Calculated properties

* Pd4Cu3In (Im-3m): r²SCAN E_f -0.3 eV atom⁻¹
* PtAlSi (F-43m): r²SCAN lowest plasma energy Ep over electric-field directions 7.26 eV, flat-surface absorptance averaged over the solar spectrum 31 %, LSPR quality factor −ε′/ε″ (λ = 532 nm) 0.00, 532 nm reflectivity 22 %, T_vis (daylight, 10 nm thick film) 75 %, difference in %R between polarizations (λ = 532 nm) 0 points
* Zr2Pb2C (P-3m1): r2SCAN+rVV10 (remark: the magnetic order is undecided) magnetization M 0.1 μ_B/atom
* LiZnGa (P-6m2): r²SCAN flat-surface absorptance averaged over the solar spectrum 29 %, LSPR quality factor −ε′/ε″ (λ = 300 nm) 2.06, 300 nm reflectivity 79 %, T_vis (daylight, 10 nm thick film) 19 %, difference in %R between polarizations (λ = 300 nm) 9 points
* Y2Sc2GeC2 (I4mm): a learned potential, on a structure that the potential relaxed and DFT didn't mean atomic volume of the structure optimised with a machine-learned potential and not with DFT 18.36 A^3/atom, formation energy from a machine-learning potential on its own relaxed structure without DFT relaxation -0.499 eV atom⁻¹, ML-potential decomposition energy (negative if stable, structure relaxed by the potential and not by DFT) 259 meV per atom
* LaAuBi2 (P4/nmm): PBE cell volume per atom 28 A^3/atom
* NdTiNbO6 (Pna21): r2SCAN, of the electrons alone, at long wavelengths index of refraction 2.324, optical anisotropy Δn 0.180
* PbMg(CO3)2 (R-3): HSE06 theoretical lowest direct bandgap 5.93 eV
* Mg2Ga2Al (I4/mmm): r²SCAN flat-surface absorptance averaged over the solar spectrum 14 %, LSPR quality factor −ε′/ε″ (λ = 250 nm) 4.89, 250 nm reflectivity 88 %, T_vis (daylight, 10 nm thick film) 10 %, difference in %R between polarizations (λ = 250 nm) 4 points
* BiSnSe (P-3m1): r2SCAN+rVV10 D_calc 7.30 g/cm3, E_compound − E_competing phases 73 meV per atom, cohesive energy 3.15 eV atom⁻¹, density of states at the Fermi energy 0.08 per eV per atom
* LiGdReH6 (R3m): r²SCAN theoretical band gap 0.6 eV
* K2PtS2 (Immm): r2SCAN+rVV10 D_calc 4.74 g/cm3, E_compound − E_competing phases -120 meV per atom, cohesive energy 3.94 eV atom⁻¹
* Zn(NH2)Cl (I212121): G₀W₀@r2SCAN (with r2SCAN's spin-orbit coupling added) theoretical minimum direct band gap (G0W0+SOC) 6.64 eV, theoretical energy difference between the lowest direct and fundamental quasiparticle gaps (G₀W₀ including spin–orbit coupling) 0.04 eV
* AgAlSnSe4 (I-4): HSE06 theoretical band gap 2.1 eV; vs expt.: AgAlSnSe4 (tetragonal): band gap 1.85 eV
* K3OBr (Pm-3m): r2SCAN+rVV10 E_f -1.5 eV atom⁻¹
* LiPbF3 (R-3c): r²SCAN cell volume per atom 12 A^3/atom
* LiSc(CN2)2 (C2/m): r²SCAN high-frequency dielectric constant 4.13, min. optical phonon freq. (Γ point) 161 cm^-1, highest Γ-point phonon frequency including LO–TO splitting 2262 cm^-1
* NaTiVO5 (Cc): HSE06 theoretical lowest direct bandgap 4.13 eV
* Ar2BiScF6 (Fm-3m): r²SCAN cell volume per atom 16 A^3/atom
* NH4Na2I3 (Imm2), ion: Na, by: vacancy: the learned potential PET-MAD (on structures that it relaxed and DFT didn't) Em for Na vacancy migration (ML potential) 0.19 eV
* LiBeGe (F-43m): PBEsol logarithmic average phonon frequency ω_log 24.5 meV, defect-free London length λL 33 nm, ξ0 (clean limit) 284 nm, relative spread of the superconducting gap Δk across the Fermi surface 9 %, twice the first moment of the Eliashberg function α²F(ω) 688 meV²
* KIO3 (Cc): r2SCAN+rVV10 E_f -1.0 eV atom⁻¹; vs expt.: KIO3 (P1): formation enthalpy -501.4 kJ/mol (298 K)
* KThSe4 (Cmmm), wavelength: 633, thickness: 10: PBEsol CIE 1976 a,b chroma 10, flat-surface absorptance averaged over the solar spectrum 58 %, T_vis (daylight, 10 nm thick film) 87 %, photon-energy span of the hyperbolic band 2.36 eV, difference in %R between polarizations (λ = 633 nm) 72 points
* famatinite-type InGa3P4 (I-42m): r²SCAN static dielectric constant 12